Calculated properties

LaCuSi in P63/mmc was studied in HSE06 + spin-orbit coupling, where its intrinsic Seebeck coefficient at 300 K with DOS scattering equals 16 μV/K.
Within r2SCAN+rVV10, P1 S2 Sr4 in Cmcm is found to have a theoretical min. direct gap of 0.38 eV.
Within HSE06 hybrid DFT, V_Ge in Ge1 Rb2 S3 in C2/m is found to have a transition level ε(+1/+2) measured from the VBM of 0.60 eV.
Within r2SCAN + spin-orbit coupling, As4 Co3 Ni1 Y2 in P-4m2 is found to have a magnetocrystalline anisotropy coefficient of -0.016 MJ/m³ and an E_MAE of -0.016 meV per magnetic atom.
Mg_Al in Al2 Ca2 Hf2 O9 in Pbcn (growth conditions most conducive to defect formation) was studied in r2SCAN with HSE06 band edges, where its defect formation energy of the +2 charge state for E_F at the valence band edge equals 0.82 eV.
Within r2SCAN meta-GGA, Nb6Pd5Au in Immm is found to have a V_zz at the Au nucleus of -12.9 ×10²¹ V/m², an asymmetry parameter η of the Au EFG tensor of 0.00, an abs(C_Q) for Au of 171 MHz and a highest Au NQR frequency of 85.6 MHz.
Co1 Ni1 Sn1 Ti1 in F-43m was studied in r2SCAN + spin-orbit coupling, where its m_orb(Ti) for M ∥ [1 −1 1] equals 0.013 μB.
Within r2SCAN+rVV10 shifted to the HSE06 gap, C18H14BrN3O2S in P-1 is found to have an Abbe number (ν_d) of 8.5.
the GaSb0.25P0.75–In0.125Al0.8125Ga0.0625As0.625P0.25Sb0.125 heterointerface, strained to GaAs (001) was studied in HSE06 + spin-orbit coupling (remark: the electron barrier from the first layer into the second and hole barrier from the first layer into the second missed their lab checks), where its CBO (In0.125Al0.8125Ga0.0625As0.625P0.25Sb0.125 − GaSb0.25P0.75) equals -0.215 eV.
Within r2SCAN meta-GGA, the 197Au Mössbauer effect in Au1 S2 Ta14 in R-3 is found to have a ΔE_Q(Au) of 0.89 mm/s, a V_zz at the Au nucleus of 8.40 ×10²¹ V/m² and an asymmetry parameter η of the Au EFG tensor of 0.00.
LiI in Fm-3m was studied in HSE06+D3, where its top Γ-point phonon frequency ν_max with the long-range dipole-dipole (LO-TO) correction equals 304 cm⁻¹ and its longitudinal optical phonon frequency at the Γ point equals 304 cm⁻¹.
Within r2SCAN + spin-orbit coupling, Fe1 In2 Zr6 in P-62m is found to have a magnetocrystalline anisotropy coefficient of 0.078 MJ/m³ and an E_MAE of 0.095 meV per magnetic atom.
Within r2SCAN meta-GGA, Ru2AuGa3 in P4/mmm is found to have a V_zz at the Au nucleus of -20.8 ×10²¹ V/m², an asymmetry parameter η of the Au EFG tensor of 0.00, an abs(C_Q) for Au of 276 MHz and a highest Au NQR frequency of 138 MHz.
La6CSb2 in Fm-3m was studied in r2SCAN+rVV10, where its d_NN(La–C) equals 2.51 Å and its d_NN(La–Sb) equals 3.57 Å.
The 197Au Mössbauer effect in rubidium tetrabromoaurate(III) (RbAuBr4) in P21/c was studied in r2SCAN+rVV10, where its ΔE_Q(Au) equals 0.56 mm/s, its V_zz at the Au nucleus equals 5.01 ×10²¹ V/m² and its asymmetry parameter η of the Au EFG tensor equals 0.59.
Within r2SCAN with HSE06 band edges, O_i in cadmium oxyorthosilicate (Cd3SiO5) in P4/nmm is found to have an unpaired electron count at charge -2 of 0.00.